DFT results

DFT-r2SCAN predicts that PrAcAl$_{2}$O$_{6}$ (space group No. 155) has a density of 7.73 g/cm³ and an energy above competing phases of 14 meV/atom. DFT-r2SCAN predicts that Sr2IrSbO6 (space group P21/c) has a density of 7.64 g/cm³, an energy above competing phases of 78 meV/atom and a cohesive energy of 5.06 eV/atom. vdW-DF-cx gives CsNdTe$_{2}$ (space group No. 227) a density of 5.49 g/cm³ and an energy above competing phases of 61 meV/atom. r2SCAN+rVV10 gives zinc-blende GeSi a density of 3.95 g/cm³, an energy above competing phases of 13 meV/atom and a cohesive energy of 4.43 eV/atom. DFT-r2SCAN gives FeCoAl2 (space group I4/mmm) a density of 5.88 g/cm³, an energy above competing phases of 25 meV/atom, a cohesive energy of 4.51 eV/atom and a states at Fermi level of 0.22 per eV per atom. DFT-r2SCAN gives MnMoN2 (space group P63/mmc) a density of 7.44 g/cm³, an energy above competing phases of -56 meV/atom and a cohesive energy of 5.25 eV/atom. DFT-PBEsol gives Zr$_{3}$Ta$_{6}$C$_{7}$ (space group No. 162) a density of 11.80 g/cm³, an energy above competing phases of 19 meV/atom and a states at Fermi level of 0.41 per eV per atom. r2SCAN+rVV10 predicts that BaCdSiTe$_{4}$ (space group No. 23) has a density of 5.26 g/cm³, an energy above competing phases of 12 meV/atom and a cohesive energy of 3.44 eV/atom. r2SCAN+rVV10 gives SbC$_{2}$N$_{2}$F$_{5}$ (space group No. 63) a density of 2.83 g/cm³, an energy above competing phases of 334 meV/atom and a cohesive energy of 4.42 eV/atom. DFT-r2SCAN predicts that WRe (space group P21/m) has a density of 20.03 g/cm³, an energy above competing phases of 46 meV/atom, a cohesive energy of 7.72 eV/atom and a states at Fermi level of 0.56 per eV per atom. DFT-r2SCAN gives CaZr$_{12}$C$_{8}$O$_{8}$ (space group No. 166) a density of 5.49 g/cm³, an energy above competing phases of 98 meV/atom, a cohesive energy of 7.39 eV/atom and a states at Fermi level of 0.09 per eV per atom. SCAN predicts that ZnAl$_{2}$SnP$_{4}$ (space group No. 82) has a density of 3.52 g/cm³. r2SCAN+rVV10 predicts that Ti$_{6}$Re$_{2}$Os$_{3}$Hg$_{5}$ (space group No. 47) has a density of 13.06 g/cm³, an energy above competing phases of 28 meV/atom, a cohesive energy of 5.11 eV/atom and a states at Fermi level of 0.36 per eV per atom. DFT-r2SCAN gives VMo7PdAu3 (space group P2/m) a density of 12.41 g/cm³, an energy above competing phases of 53 meV/atom, a cohesive energy of 4.89 eV/atom and a states at Fermi level of 0.51 per eV per atom. DFT-r2SCAN predicts that Ni18SiSb17 (space group Cm) has a density of 8.53 g/cm³, an energy above competing phases of 84 meV/atom, a cohesive energy of 3.85 eV/atom and a states at Fermi level of 0.48 per eV per atom. DFT-r2SCAN predicts that SnIrI$_{5}$ (space group No. 76) (spin polarization neglected) has a density of 4.15 g/cm³ and a cohesive energy of 2.70 eV/atom. DFT-r2SCAN gives NaCl-type yttrium monohydride a density of 4.94 g/cm³, a cohesive energy of 3.60 eV/atom and a states at Fermi level of 0.641 per eV per atom. DFT-r2SCAN gives CaSmPt$_{2}$ (space group No. 38) a density of 10.51 g/cm³, an energy above competing phases of -2 meV/atom and a states at Fermi level of 0.45 per eV per atom. DFT-HSE06 predicts that CaNdAlO$_{4}$ (space group No. 129) has a density of 5.54 g/cm³ and an energy above competing phases of 12 meV/atom. When CaNdAlO4 (K2NiF4 type, I4/mmm) is measured, the density is 5.52 g/cm³. DFT-r2SCAN gives Ta13ZnC14 (space group R-3) a density of 13.82 g/cm³, an energy above competing phases of 74 meV/atom, a cohesive energy of 8.12 eV/atom and a states at Fermi level of 0.26 per eV per atom. DFT-r2SCAN predicts that KSc3Zr2N6 (space group P-3m1) has a density of 4.77 g/cm³, an energy above competing phases of 4 meV/atom and a cohesive energy of 6.27 eV/atom. DFT-r2SCAN gives MgCdNiO$_{4}$ (space group No. 74) a density of 5.57 g/cm³, an energy above competing phases of 62 meV/atom and a cohesive energy of 4.25 eV/atom. DFT-r2SCAN gives TaTi3KSi6As2 (space group Amm2, No. 38) a density of 5.13 g/cm³, a cohesive energy of 4.93 eV/atom and a states at Fermi level of 0.271 per eV per atom. DFT-r2SCAN gives Ta3Ag2Au2 (space group I4/mmm) a density of 15.63 g/cm³, a cohesive energy of 5.28 eV/atom and a states at Fermi level of 0.493 per eV per atom. DFT-r2SCAN gives YPaO$_{4}$ (space group No. 141) a density of 8.26 g/cm³, an energy above competing phases of -156 meV/atom and a cohesive energy of 7.66 eV/atom. r2SCANh predicts that Ba$_{12}$Mn$_{23}$BeP$_{24}$ (space group No. 23) has a density of 4.65 g/cm³ and an energy above competing phases of 7 meV/atom. DFT-r2SCAN gives LiSr$_{2}$BiSe (space group No. 194) a density of 5.18 g/cm³, an energy above competing phases of 39 meV/atom and a cohesive energy of 3.51 eV/atom. DFT-r2SCAN predicts that BaYCuS$_{3}$ (space group No. 63) has a density of 4.61 g/cm³, an energy above competing phases of -59 meV/atom and a cohesive energy of 5.14 eV/atom. r2SCAN+rVV10 predicts that Li$_{2}$Pt$_{4}$GeSi (space group No. 123) has a density of 13.97 g/cm³, an energy above competing phases of 21 meV/atom, a cohesive energy of 5.24 eV/atom and a states at Fermi level of 0.21 per eV per atom. DFT-r2SCAN gives Co4IrPt4 (space group I4/mmm) a density of 16.46 g/cm³, an energy above competing phases of 31 meV/atom, a cohesive energy of 5.51 eV/atom and a states at Fermi level of 0.67 per eV per atom. DFT-r2SCAN gives Bi$_{6}$IrO$_{12}$ (space group No. 148) a density of 9.44 g/cm³, an energy above competing phases of 17 meV/atom and a cohesive energy of 4.07 eV/atom. OFR2 gives CoRh$_{2}$Zn (space group No. 225) a density of 10.56 g/cm³ and a states at Fermi level of 1.04 per eV per atom.